DFT results

CsLaPbF6 [P321], P3 order with 40% unlike pairs
functional: DFT (r2SCAN)
cell volume per atom: 17.2 Å3/atom